Simulation summary

Compound & Symmetry & Method & Remark & Result \\
\hline
NaGaPH & P6$_3$mc, No. 186 & SevenNet-l3i5 (machine-learned potential) & - & E$_{form}$ -0.36 eV per atom \\
Cs$_2$O$_8$IBr & I$\bar{4}$m2, No. 119 & DFT-LDA & doubtful: it includes the strain energy of another functional's geometry & E$_{form}$ -0.69 eV per atom \\
SnTe$_3$ & Cmcm, No. 63 & r²SCAN+rVV10 & - & B$_0$ 39 GPa \\
WCuNi$_6$ & P4/mmm, No. 123 & HSEsol & - & volume 10.8 Å3/atom \\